First-principles data

Ga [Cmce], (001) surface, 7.0 Å film
functional: PBE
specific surface energy: 0.44 J/m^2
measured: Ga (Cmce): mean surface energy 0.77 J/m² (293 K)

alpha-Ta$_2$C, (11-20) surface plane, d$_{slab}$ = 4.6 Å
functional: PET-OMat-S (machine-learned potential)
specific surface energy: 3.28 J/m^2

TiMoN2 [P-6m2], (11-20) surface, 7.1 Å film
functional: LDA
specific surface energy: 2.68 J/m^2

HfSiO$_4$ [Pmn2$_1$], (100) surface plane, d$_{slab}$ = 4.5 Å
functional: PBEsol
specific surface energy: 1.62 J/m^2

half-Heusler SnNiTi [F-43m], (110) surface plane, d$_{slab}$ = 10.4 Å
functional: LDA
remark: doubtful: it includes the strain energy of another functional's geometry
specific surface energy: 2.23 J/m^2

InAlNSb [P3m1], (11-20) surface, 7.8 Å film
functional: PBE
remark: doubtful: it includes the strain energy of another functional's geometry
specific surface energy: 0.17 J/m^2

GeSi$_2$N$_4$ [P2$_1$/m], (010) surface plane, d$_{slab}$ = 5.9 Å
functional: PBEsol
specific surface energy: 2.50 J/m^2

SnCu$_2$Ag [Cmcm], (001) surface plane, d$_{slab}$ = 6.6 Å
functional: LDA
remark: doubtful: it includes the strain energy of another functional's geometry
specific surface energy: 1.13 J/m^2